ScF₃(100) slab at its fivefold-coordinated site, reaction Sc(dmae)* + F* + Hdmae(g) → Sc(dmae)2* + HF(g) (dmae = 2-dimethylaminoethoxide) at a top Sc atom (originally bonded to 5 F), 1.62 nm² cell / r2SCAN+rVV10 (remark: not checked against measurements; a state may be metastable; includes a rearrangement of the surface) / reaction energy of the ligand uptake step: -0.41 eV
amorphous multicomponent oxide with In, Ga and Zn cations in a mole ratio of 5:1:3, O atom (bonded to 2 In and 2 Zn; 3.09 Å from the defect) at interstitial H (charge -1; as H on metal; nearest metals In at 1.8 Å, In at 1.9 Å, Zn at 2.7 Å, Zn at 3.4 Å and In at 3.4 Å) / LAK on r2SCAN geometries (remark: such values missed their lab check; a learned potential made the glass; usually not the lowest form at this charge; includes a lasting rearrangement of the glass) / NQCC C_Q for ¹⁷O: 2.63 MHz
H_fcc/Ru(0001) at θ_H = 1, C atom (in C8H21HfO4; bonded to 2 H, O and C; C-O 1.41 Å, C-C 1.52 Å; one of 3 alike) of reacted Hf(OEt)4 (turned into C8H21HfO4 (with H from the slab, on Ru)), coverage 0.63 per nm² / RPBE ΔSCF on r2SCAN+rVV10 geometries (remark: its lab check passed, but had no case like this; other products may be lower) / C 1s core-level binding energy (CLBE, Fermi-level reference, aligned to one measured peak): 286.01 eV
OH-terminated α-cristobalite SiO₂(101) with 4.9 single Si-OH groups per nm², band of the N-H stretch of NH bonded to Mo and N (mixed with the symmetric N-H stretch of weakly hydrogen-bonded NH2 bonded to N; one mode per cell) at the reacting site after the step O-MoCl4* + N2H4 → O-MoCl3(NHNH2)* + HCl (earlier: MoCl5 binds at O-H and loses Cl as HCl), 1.6 nm² cell / rev-vdW-DF2 (remark: the product may have lower forms) / average length of the stretching bonds: 1.031 Å
gas-phase ligand exchange W((CH3)3CN)2(N(CH3)2)2 + BH3 → WH((CH3)3CN)2(N(CH3)2) + BH2N(CH3)2 / ωB97M-V//ωB97X-D3(BJ) (remark: not checked against measurements) / enthalpy change at 298 K from the separated reactants to the singlet activated complex of step 2 of 2: -98.8 kJ/mol
amorphous gallium-zinc oxide (2:1 Ga:Zn), Zn atom (bonded to 4 O; to 5 O without the defect; 2.33 Å from the defect) at an O vacancy (charge 0; the missing O was bonded to 2 Ga and 2 Zn; nearest metals Zn at 2.1 Å, Ga at 2.2 Å, Ga at 2.2 Å, Zn at 2.3 Å and Ga at 3.5 Å) / r²SCAN (remark: not checked against measurements; a learned potential made the glass; with the core hole its sign may differ) / initial-state ΔBE(Zn 1s) vs. the Zn mean in the defect-free film: 0.44 eV / change in the atom's initial-state Zn 1s binding energy on introducing the defect: 0.32 eV
distorted cubic TaN(100) without adsorbates, C atom (bonded to 3 C) of intact adsorbed Pt(MeCp)Me3, coverage 0.65 per nm² / RPBE ΔSCF on r2SCAN+rVV10 geometries (remark: its lab check passed, but had no case like this; the thin slab distorts; the surface is metastable, as it has a lower form; partly dissociated, with a bond stretched by over 18%; the slab is probably too thin, so it may be 0.4 eV off) / C 1s core-level binding energy (CLBE, Fermi-level reference, aligned to one measured peak): 284.56 eV
amorphous In-Ga oxide (In:Ga = 3:1), O atom (bonded to 3 In; 3.89 Å from the defect) at an O vacancy (charge 0; the missing O was bonded to 3 In and 1 Ga; nearest metals In at 1.8 Å, In at 2.0 Å, Ga at 2.1 Å, In at 2.7 Å and Ga at 3.7 Å) / r²SCAN (remark: such values missed their lab check; a learned potential made the glass; it may ionize in a larger cell) / NQCC C_Q for ¹⁷O: 4.86 MHz / asymmetry ηQ of the quadrupole coupling tensor: 0.40